Computed values

When cubic LiNi₄Sb in F4̄3m, no. 216 is calculated with OFR2, the average DOS within approximately ±0.2 eV of the Fermi level is 0.889 states/eV per atom.